Computed values

| compound | space group | case | functional | remark | result |
|---|---|---|---|---|---|
| Zr₂P₂O | C2/m, #12 | - | MACE-MPA-0 (machine-learned potential) | - | lowest Γ-point phonon frequency excluding acoustic modes (imaginary reported as negative) 82.56 cm^-1 |
| Li2AlO2F | P-3m1 | - | HSE06 | - | computed energy gap 8.79 eV |
| NbAlO₄ | F-43m, #216 | - | r²SCAN | - | E_f -2.98 eV/atom |
| Co₂MnMg | P4/mmm, #123 | -0.75% biaxial strain in the (001) plane | PBEsol | - | net spin moment 0.82 μB per atom |
| ZnCu₂Zr | Fm-3m, #225 | - | r²SCAN | - | λ_ep 0.335; electronic mean free path ℓ at 300 K 7.927 nm |
| PdNiRh₄La₂B₂ | I4/mmm, #139 | - | rev-vdW-DF2 | - | D(E) averaged from about 0.2 eV below to about 0.2 eV above E_F 0.181 states/eV per atom |
| TaCu₃S₂Te₂ | Cmm2, #35 | - | PBEsol | without LO-TO splitting | highest-frequency Γ mode without LO–TO splitting 403 cm^-1 |
| In2Al2N3P | Cm | - | LAK | doubtful: it includes the strain energy of another functional's geometry | E_f -0.60 eV/atom |
| Cs2K2Cd2Te3Se | C2 | - | PET-OMAD-S (machine-learned potential) | without LO-TO splitting | highest-frequency Γ mode without LO–TO splitting 227 cm^-1 |
| Rh₅Mo₃ | Amm2, #38 | - | PBEsol | - | bulk modulus K 300 GPa |
| ZnPt₂Sc | I4/mmm, #139 | - | PBEsol | - | Debye temperature Θ_D from the average sound velocity 306.6 K |
| Y₂CaP | R-3m, #166 | - | optB88-vdW | - | E_f -0.77 eV/atom |